Calculated properties

Q: What does r²SCAN + transition-state theory give for interstitial hydrogen in amorphous tin zinc oxide (Sn:Zn = 1:1) (independent structural model 3 with 155 atoms) (remark: a learned potential made the glass; not checked against measurements)?
A: The ratio of the proton's diffusivity to the deuteron's (at 100 °C) is 1.4, the ratio of the proton's diffusivity to the deuteron's (at 200 °C) is 1.4, the ratio of the proton's diffusivity to the deuteron's (at 300 °C) is 1.4 and the ratio of the proton's diffusivity to the deuteron's (at 400 °C) is 1.5.

Task: estimate the r²SCAN + transition-state theory result for hydrogen interstitial defect in amorphous In-Al-Zn oxide of metal composition In:Al:Zn = 3:1:2 (independent structural model 5 with 154 atoms) (remark: a learned potential made the glass; not checked against measurements).
Answer: ratio of the proton's diffusivity to the deuteron's (at 100 °C) 3.0, ratio of the proton's diffusivity to the deuteron's (at 200 °C) 2.3, ratio of the proton's diffusivity to the deuteron's (at 300 °C) 1.9 and ratio of the proton's diffusivity to the deuteron's (at 400 °C) 1.7